| Crystal | Symmetry | Functional | Result |
|---|---|---|---|
| fredrikssonite (BMg2MnO5) | - | r2SCAN+U | gap slope with pressure 7.9 meV/GPa; calculated gap slope with log volume -1.31 eV; calculated least direct gap slope with log volume -1.31 eV; log moment slope with log volume 0.24; hydrostatic bulk modulus 166 GPa |
| CSb2Sc2Y2 | I4/mmm | r2SCAN | interband ε2 (0.5 eV) 31; interband ε2 (0.75 eV) 20; interband ε2 (1 eV) 17; interband ε2 (1.25 eV) 12; interband ε2 (1.5 eV) 9.1; interband ε2 (2 eV) 7.9 |
| AlPSe | P21/m | r2SCAN+rVV10 | mean Bader basin volume (Al) 6.2 Å³; mean Bader basin volume (P) 30.7 Å³; mean Bader basin volume (Se) 37.1 Å³ |
| Ir4Pt | I4/m | r2SCAN | mean Bader charge (Ir) 0.04 e; mean Bader charge (Pt) -0.15 e |